First-principles data

Formula  System  Functional  Remark  Result
Zn_Hf point defect close to the interface of amorphous HfO2 on amorphous In3GaZn2O8  d = 1.7 Å from interface 2 into a-HfO2, local coordination 6 × O  r2SCAN  one site in one model; shallow levels aren't counted  stable charge with the Fermi level at the VBM of amorphous In3GaZn2O8 1 e; stable charge with the Fermi level at the CBM of amorphous In3GaZn2O8 -2 e
near-interfacial V_O defect with one N atom added, a-Al2O3 on a-In3GaZn2O8  depth in a-In3GaZn2O8 = 6.7 Å, relative to interface 2  HSE06  one site in one model; shallow levels aren't counted; includes a wider rearrangement of the stack; a more oxidized form may be more stable; its depth differs with its charge  stable charge with the Fermi level at the VBM of amorphous In3GaZn2O8 5 e